{"formula": "cubic BN (F-43m) doped with C on 1.56% of the B sites (1.3×10²¹ cm⁻³)", "case": "periodically repeated neutral impurity with 3m point symmetry, at the pure host's r2SCAN lattice constants, SOC not included", "xc": "TASK on r2SCAN geometries", "remark": "not checked against measurements", "mean energy of the minority-spin C p level in the conduction band (above the valence band edge) [eV]": 5.63, "bottom of the minority-spin C p level in the conduction band (above the valence band edge) [eV]": 5.45, "top of the minority-spin C p level in the conduction band (above the valence band edge) [eV]": 5.79, "filling of the minority-spin C p level in the conduction band [%]": 0.0, "share on C of the minority-spin C p level in the conduction band [%]": 36}